Compound & Space group & Functional & Bulk modulus [GPa] \\
\hline
La4SiAs2Se & P2/m & PET-OMat-S (machine-learned potential) & 62 \\
Au4Ag4Sn & I4/mmm & DFT (PBEsol) & 131 \\
YPd4Ga8 & I4/mmm & HSE06 hybrid DFT & 114 \\
Cs2K2HgSb2 & R-3m & DFT (PBEsol) & 12 \\
In3Ga2As4Sb & R3m & PET-OMat-S (machine-learned potential) & 47 \\
Zr5NbB5 & C2/m & MACE-MPA-0 (machine-learned potential) & 150 \\
Mg2CdO3 & P2/m & DFT (PBEsol) & 152 \\
Fe2Co5Si & Pbam & DFT (PBEsol) & 225 \\
TaV5Ni2 & P-4m2 & PET-OMat-S (machine-learned potential) & 182 \\
RhNi4Al5 & P4/mmm & DFT (PBEsol) & 180 \\
Fr4K2I3Cl3 & P-3m1 & SG4 & 11 \\
In4Ga4P7As & Cm & PET-OMAD-S (machine-learned potential) & 68 \\
YCu3Ga2 & P6_3/mmc & DFT (PBEsol) & 107 \\
FeAg5PdCu2 & Fmm2 & EAM (force field) & 118 \\
ZnIn2Se3S & Cm & PET-OMat-S (machine-learned potential) & 36 \\
Mg2Cd2S3Se & Pmmm & DFT-LDA & 84 \\
CaMgLa2 & P4/mmm & DFT (PBEsol) & 27 \\
V4O2H7F & P1 & r2SCAN meta-GGA & 66 \\
MnPtCuAl & F-43m & r2SCAN meta-GGA & 160 \\
Zr5Ge3N & P63/mcm & DFT (PBEsol) & 155 \\
Cs3CoH6 & Fm-3m & DFT (PBEsol) & 24 \\
Ti2WP2 & P4/mbm & HSE06 hybrid DFT & 202 \\
B3AlNAs2P & Amm2 & GFN1-xTB (tight binding) & 138 \\
NiPS & Pca2_1 & MACE-MPA-0 (machine-learned potential) & 112 \\